Simulation summary

Formula & Space group & observed & Theory & ΔH$_f$ [eV atom⁻¹] \\
\hline
MgAl$_2$O$_4$ & I4/mmm & MgAl2O4 (Fd-3m): formation enthalpy = -3.4041 eV/atom (298.15 K, oxide melt solution calorimetry) & r2SCAN & -2.14 \\